First-principles data

DFT (r2SCAN) gives low-density amorphous InGaZnO4 (5.53 g/cm³) with an O vacancy (simulation cell of 168 atoms, sample ID 2, Fermi level at the conduction band bottom, energies vs. ½O2) (remark: a learned potential made the glass; not checked against measurements) a sum of the lowest formation energy and the long-range migration barrier, charge +2 of 3.87 eV. HSE06 (relaxed in HSE06) gives missing oxygen atom in amorphous In-Ga-Zn oxide with In, Ga and Zn in the atomic ratio 1:2:1 (simulation cell of 171 atoms, sample ID 8, Fermi level at the conduction band bottom, energies vs. ½O2) (remark: a learned potential made the glass; not checked against measurements; the highest saddle's energy is only estimated; corrected for the glass's own relaxation) a sum of the lowest formation energy and the long-range migration barrier, charge +2 of 4.07 eV.